DFT results

| compound | case | functional | remark | closest C(ads)–Ir(surf) contact [Å] | closest O(ads)–Ir(surf) contact [Å] | max. C-H bond length (adsorbate) [Å] | internal C-C bond length of the adsorbate [Å] | length of the C–O bond in the adsorbed state [Å] | length of the O–H bond in the adsorbed state [Å] |
|---|---|---|---|---|---|---|---|---|---|
| CH3CHOH adsorbed on Ir(111) precovered with 7.8 CO per nm² | 1.03 nm² cell | rev-vdW-DF2 | the layer rearranges into a higher form than its reference, and a lower one may exist | 2.12 | 2.23 | 1.10 | 1.51 | 1.49 | 0.98 |